Calculated properties

Si(100)-(2×1), with one I on each dimer atom, etch step (*Si)2(*SiI)SiI + I2(g) → (*Si)2SiI2 + *SiI2 (I2 breaking the Si-Si dimer bond), 1.18 nm² cell
functional: transition-state theory on RPBE//r2SCAN+rVV10
remark: r2SCAN+rVV10 missed its lab check on barriers; a lower path may exist; includes the strain of a crowded layer
log10 of the rate per empty site in s⁻¹ for gas-phase reactant at 1 Torr crossing the barrier at 25 °C: -65.5
log10 of the rate per empty site in s⁻¹ for gas-phase reactant at 1 Torr crossing the barrier at 250 °C: -36.5
log10 of the rate per empty site in s⁻¹ for gas-phase reactant at 1 Torr crossing the barrier at 600 °C: -21.0

α-AlF$_{3}$(01-12) decorated with a single added AlF$_{3}$ unit, ligand transfer F* + TiCl4 → Cl* + TiFCl3, which hands Cl to the added Al atom (originally bonded to 5 F), surface area of 1.92 nm² per cell
functional: transition-state theory on HSE06-D3(BJ)//r2SCAN+rVV10
remark: r2SCAN+rVV10 missed its lab check on barriers; a higher saddle may lie on the way; a lower path may exist; the barrier may be largely the molecule's release from another site
log10 of the rate per empty site in s⁻¹ for gas-phase reactant at 1 Torr crossing the barrier at 350 °C: -0.8
log10 of the rate constant (s⁻¹) from the adsorbed state at 150 °C: -6.6
log10 of the rate constant (s⁻¹) from the adsorbed state at 250 °C: -2.7
log10 of the rate constant (s⁻¹) from the adsorbed state at 350 °C: -0.1

Ge(100)-(2×1):Cl with one Cl on each dimer atom, etch step (*Ge)2GeCl2 + HCl(g) → (*Ge)GeCl3 + *GeH (HCl breaking the Ge-Ge back bond; once the site has reacted with 1 HCl), surface area of 1.28 nm² per cell
functional: transition-state theory on RPBE//r2SCAN+rVV10
remark: r2SCAN+rVV10 missed its lab check on barriers; includes the strain of a crowded layer
log10 of the rate per empty site in s⁻¹ for gas-phase reactant at 1 Torr crossing the barrier at 25 °C: -27.2
log10 of the rate per empty site in s⁻¹ for gas-phase reactant at 1 Torr crossing the barrier at 250 °C: -14.3
log10 of the rate per empty site in s⁻¹ for gas-phase reactant at 1 Torr crossing the barrier at 600 °C: -7.4

bilayer-stepped 4H-SiC(000-1), otherwise H-saturated, reaction N2(g) → N2* (addition to dangling bonds; one N atom bonds to each site) at two neighbouring atoms of a step's edge (bare Si and bare Si), A = 2.62 nm² per surface cell
functional: transition-state theory on RPBE//r2SCAN+rVV10
remark: r2SCAN+rVV10 missed its lab check on barriers; a spin crossing wasn't calculated; a structure isn't fully relaxed; its electronic state is in doubt
base-10 logarithm of the per-site rate (s⁻¹, per free site) of barrier crossing from the gas at 1 Torr and 1100 °C: 2.3
base-10 logarithm of the per-site rate (s⁻¹, per free site) of barrier crossing from the gas at 1 Torr and 1350 °C: 2.6
base-10 logarithm of the per-site rate (s⁻¹, per free site) of barrier crossing from the gas at 1 Torr and 1600 °C: 2.8

chlorine-covered silicon (001) 2×1 surface, reaction SiH4(g) + Cl* → H* + SiH3Cl(g) (exchange with a surface group; the two bonds swap partners) at a surface Ge atom next to Si, A = 2.36 nm² per surface cell
functional: transition-state theory on HSE06-D3(BJ)//r2SCAN+rVV10
remark: not checked against measurements; other bonds change too
base-10 logarithm of the per-site rate (s⁻¹, per free site) of barrier crossing from the gas at 1 Torr and 400 °C: -6.3
base-10 logarithm of the per-site rate (s⁻¹, per free site) of barrier crossing from the gas at 1 Torr and 600 °C: -4.2
base-10 logarithm of the per-site rate (s⁻¹, per free site) of barrier crossing from the gas at 1 Torr and 800 °C: -2.8
base-10 logarithm of the per-site rate (s⁻¹, per free site) of barrier crossing from the gas at 1 Torr and 1000 °C: -1.8

low-quartz SiO$_{2}$ (0001) surface covered with geminal silanols at 9.7 OH groups per nm², etch step (*O)2Si(OH)2 + H2O(g) → (*O)Si(OH)3 + *OH (H2O breaking the Si-O back bond, with a neighbouring group of the surface as the proton's relay), simulation cell of 1.44 nm²
functional: transition-state theory on rev-vdW-DF2//r2SCAN+rVV10
remark: r2SCAN+rVV10 missed its lab check on barriers; a higher saddle may lie on the way
log10 reaction rate (s⁻¹ per free site, from gas, 1 Torr, 25 °C): -21.5
log10 reaction rate (s⁻¹ per free site, from gas, 1 Torr, 250 °C): -11.8
log10 reaction rate (s⁻¹ per free site, from gas, 1 Torr, 600 °C): -6.5
log10 of the rate constant in s⁻¹ for reaction from the adsorbed state at 25 °C: -19.1
log10 of the rate constant in s⁻¹ for reaction from the adsorbed state at 250 °C: -6.0
log10 of the rate constant in s⁻¹ for reaction from the adsorbed state at 600 °C: 0.9

β-Si$_{3}$N$_{4}$(0001) slab capped with 6.0 OH/nm² and 6.0 NH/nm², etch step (*N)2(*NH)Si(OH) + H2O(g) → (*N)(*NH)Si(OH)2 + *NH (H2O breaking the Si-N back bond (to *N)), simulation cell of 1.50 nm²
functional: transition-state theory on rev-vdW-DF2//r2SCAN+rVV10
remark: r2SCAN+rVV10 missed its lab check on barriers; the surface is metastable, as it has a lower form
log10 reaction rate (s⁻¹ per free site, from gas, 1 Torr, 25 °C): -20.8
log10 reaction rate (s⁻¹ per free site, from gas, 1 Torr, 250 °C): -11.2
log10 reaction rate (s⁻¹ per free site, from gas, 1 Torr, 600 °C): -6.0
log10 of the rate constant in s⁻¹ for reaction from the adsorbed state at 25 °C: -18.9
log10 of the rate constant in s⁻¹ for reaction from the adsorbed state at 250 °C: -5.6
log10 of the rate constant in s⁻¹ for reaction from the adsorbed state at 600 °C: 1.5

AlN(10-10) terminated by Al–NH$_{2}$ and N–H groups (one per surface Al and N, respectively), reaction N-AlMeCl* + H → N-AlCl(CH2)* + H2 (hydrogen abstraction by a radical; following N-H* + AlMe2Cl → N-AlMeCl* + CH4; the grafted Al is bonded to one N and one NH2 of the surface), in-plane supercell area of 0.93 nm²
functional: transition-state theory on rev-vdW-DF2//r2SCAN+rVV10
remark: not checked against measurements
log10 reaction rate (s⁻¹ per free site, from the gas, 1 Torr, 400 °C): 5.6
log10 of the rate constant (s⁻¹) for reaction from the adsorbed state at 100 °C: 11.4
log10 of the rate constant (s⁻¹) for reaction from the adsorbed state at 200 °C: 11.8